A Sb atom (in C4H12N2Sb; bonded to 2 N, and to O of the surface) of the adsorbed product of the step O-H* + Sb(NMe2)3 → O-Sb(NMe2)2* + HNMe2 on (101)-oriented α-cristobalite SiO2 with a single-silanol surface concentration of 4.9 × 10¹⁴ cm⁻² (coverage 0.61 × 10¹⁴ cm⁻²) was studied in HSE06 ΔSCF on r²SCAN+rVV10 geometries (remark: its lab check passed, but had no case like this; its calibration, in a metal, may not carry over; the product may have lower forms; less sure, as electrons probably drifted into a level that the hole pulls down), where its E_B(Sb 3d5/2) (adsorbate-free surface E_vac = 0, calibrated to one experimental line) equals 535.79 eV.